We ran DFT (r2SCAN) on trigonal Rb2Au2Sb in #164 and found that its net spin moment is 0.00 μ_B/atom.